First-principles data

At the DFT-r2SCAN level, BaCaF2 (R-3m) shows a first-neighbor distance r(Ca–F) of 2.25 Å and a first-neighbor distance r(Ba–F) of 2.69 Å. According to DFT-r2SCAN, Ta5Mn4Pd (P4/mmm) has a first-neighbor distance r(Ta–Mn) of 2.62 Å and a first-neighbor distance r(Ta–Pd) of 2.86 Å. At the r2SCAN+rVV10 level, FrCuAmS3 (Cmcm) shows a first-neighbor distance r(Cu–S) of 2.27 Å, a first-neighbor distance r(Am–S) of 2.69 Å and a first-neighbor distance r(Fr–S) of 3.56 Å. According to DFT-r2SCAN, Pd15PtSn4 (P4/mmm) has a Pd–Pd nearest-neighbor distance of 2.78 Å, a first-neighbor distance r(Pd–Pt) of 2.78 Å and a first-neighbor distance r(Pd–Sn) of 2.78 Å. According to DFT-r2SCAN, Li4Pt3O8 (R-3m) has a first-neighbor distance r(Li–O) of 1.91 Å and a first-neighbor distance r(Pt–O) of 2.01 Å. According to DFT-r2SCAN, Y4RhAu3 (P4/mmm) has a first-neighbor distance r(Y–Rh) of 3.00 Å and a first-neighbor distance r(Y–Au) of 3.09 Å. At the DFT-r2SCAN level, Y2Pd4CuAs3 (P-4m2) shows a first-neighbor distance r(Pd–As) of 2.38 Å, a first-neighbor distance r(Pd–Cu) of 2.48 Å and a first-neighbor distance r(Y–As) of 3.14 Å. At the r2SCAN+rVV10 level, TlTaBr6 (C2/c) shows a first-neighbor distance r(Ta–Br) of 2.51 Å and a first-neighbor distance r(Tl–Br) of 3.34 Å. At the r2SCAN+rVV10 level, AgSnTe2 (R-3m) shows a first-neighbor distance r(Ag–Te) of 2.96 Å and a first-neighbor distance r(Sn–Te) of 3.06 Å. According to r2SCAN+rVV10, CdGa2Br6 (C2/c) has a first-neighbor distance r(Ga–Br) of 2.32 Å and a first-neighbor distance r(Cd–Br) of 2.62 Å. At the DFT-r2SCAN level, NiCoVS4 (Imma) shows a first-neighbor distance r(Ni–S) of 2.15 Å, a first-neighbor distance r(Co–S) of 2.29 Å and a first-neighbor distance r(V–S) of 2.36 Å. At the r2SCAN+rVV10 level, C8H8Cl3N3O4S2 (P-1) shows a first-neighbor distance r(H–N) of 1.02 Å, a first-neighbor distance r(C–H) of 1.08 Å, a first-neighbor distance r(C–N) of 1.35 Å, a C–C nearest-neighbor distance of 1.38 Å, a first-neighbor distance r(O–S) of 1.43 Å and a first-neighbor distance r(C–Cl) of 1.72 Å. At the DFT-r2SCAN level, Sc6P2O (P2_1/c) shows a first-neighbor distance r(Sc–O) of 2.23 Å and a first-neighbor distance r(Sc–P) of 2.62 Å. According to r2SCAN+rVV10, Ce6SbS12 (R-3) has a first-neighbor distance r(Sb–S) of 2.58 Å and a first-neighbor distance r(Ce–S) of 2.76 Å. According to DFT-r2SCAN, La4VOSe6 (P63mc) has a first-neighbor distance r(La–O) of 2.37 Å, a first-neighbor distance r(V–Se) of 2.68 Å and a first-neighbor distance r(La–Se) of 2.97 Å. According to DFT-r2SCAN, NaIr(SO4)2 (C2/m) has a first-neighbor distance r(S–O) of 1.44 Å, a first-neighbor distance r(Ir–O) of 2.04 Å and a first-neighbor distance r(Na–O) of 2.36 Å. At the DFT-r2SCAN level, Cs2NaC6N9 (P6_3/m) shows a first-neighbor distance r(C–N) of 1.17 Å, a first-neighbor distance r(Na–N) of 2.47 Å and a first-neighbor distance r(Cs–N) of 3.25 Å. At the r2SCAN+rVV10 level, SrCa2PuTe4 (P2/m) shows a first-neighbor distance r(Ca–Te) of 3.16 Å, a first-neighbor distance r(Pu–Te) of 3.22 Å and a first-neighbor distance r(Sr–Te) of 3.27 Å. At the DFT-r2SCAN level, ZrCoIr (Imma) shows a Co–Co nearest-neighbor distance of 2.45 Å, a first-neighbor distance r(Co–Ir) of 2.54 Å and a first-neighbor distance r(Zr–Co) of 2.90 Å. At the DFT-r2SCAN level, SrCa2Zn9 (R-3m) shows a Zn–Zn nearest-neighbor distance of 2.63 Å, a first-neighbor distance r(Ca–Zn) of 3.17 Å and a first-neighbor distance r(Sr–Zn) of 3.19 Å. At the r2SCAN+U+rVV10 level, Rb3MnBr5 (I4/mcm) shows a first-neighbor distance r(Mn–Br) of 2.49 Å and a first-neighbor distance r(Rb–Br) of 3.35 Å. According to r2SCAN+rVV10, Na2Zr(OH)6 (P-3) has a first-neighbor distance r(O–H) of 0.97 Å, a first-neighbor distance r(Zr–O) of 2.11 Å and a first-neighbor distance r(Na–O) of 2.33 Å. According to DFT-r2SCAN, LaTa2O5N (P2_1) has a first-neighbor distance r(Ta–N) of 1.86 Å, a first-neighbor distance r(Ta–O) of 1.91 Å and a first-neighbor distance r(La–O) of 2.41 Å. According to DFT-r2SCAN, PdAlO2 (P6_3/mmc) has a first-neighbor distance r(Al–O) of 1.89 Å and a first-neighbor distance r(Pd–O) of 2.03 Å. According to r2SCAN+rVV10, LuSAt (Pmmn) has a first-neighbor distance r(Lu–S) of 2.65 Å and a first-neighbor distance r(Lu–At) of 3.06 Å. According to DFT-r2SCAN, K4CuSi2O7 (P-1) has a first-neighbor distance r(Si–O) of 1.59 Å, a first-neighbor distance r(Cu–O) of 1.96 Å and a first-neighbor distance r(K–O) of 2.65 Å. According to r2SCAN+rVV10, C14H12B2O4 (P2_1/c) has a first-neighbor distance r(H–O) of 0.97 Å, a first-neighbor distance r(C–H) of 1.08 Å, a C–C nearest-neighbor distance of 1.21 Å and a first-neighbor distance r(B–O) of 1.37 Å. At the r2SCAN+rVV10 level, FrBaSbS4 (P2_1/m) shows a first-neighbor distance r(Sb–S) of 2.32 Å, a first-neighbor distance r(Ba–S) of 3.19 Å and a first-neighbor distance r(Fr–S) of 3.63 Å. According to DFT-r2SCAN, HgCrIrO6 (C2) has a first-neighbor distance r(Cr–O) of 1.87 Å, a first-neighbor distance r(Ir–O) of 1.90 Å and a first-neighbor distance r(Hg–O) of 2.18 Å. At the DFT-r2SCAN level, Cu3Au12Zn (P4/mmm) shows a first-neighbor distance r(Cu–Au) of 2.82 Å, an Au–Au nearest-neighbor distance of 2.83 Å and a first-neighbor distance r(Au–Zn) of 2.85 Å. According to DFT-r2SCAN, Sr2Mg15Zn2 (R-3m) has a Zn–Zn nearest-neighbor distance of 2.75 Å, a Mg–Mg nearest-neighbor distance of 2.97 Å and a first-neighbor distance r(Sr–Zn) of 3.67 Å. At the DFT-r2SCAN level, Mg6Zn2In (Immm) shows a Zn–Zn nearest-neighbor distance of 2.46 Å, a first-neighbor distance r(Mg–Zn) of 2.70 Å, a first-neighbor distance r(Zn–In) of 2.97 Å and a first-neighbor distance r(Mg–In) of 3.00 Å.